Computed values

trigonal AlGaIn2Sb4 [P3m1, trigonal] | MACE-MPA-0 (machine-learned potential) | elastic stiffness constant C44 18.89 GPa | ν_VRH 0.297 | HV (empirical estimate) 3.148 GPa | speed of sound (longitudinal, polycrystalline) 3.749 km s⁻¹ | S-wave velocity of the polycrystalline material 2.014 km s⁻¹ | elastic-constant Debye temperature TD 209.1 K